## LaRh$_6$Si$_4$ (#187)
DFT-r2SCAN results
net magnetic moment μ: 0.00 μB per atom